formula & system & theory & remark & Eb for polarization reversal [meV per 10-atom cell] \\
\hline
CuInP2Se6 (monolayer, CuInP2S6-type) & at -1% biaxial strain, uniform polarization reversal at fixed lattice & GGA-PBEsol & not checked against measurements & 40.29 \\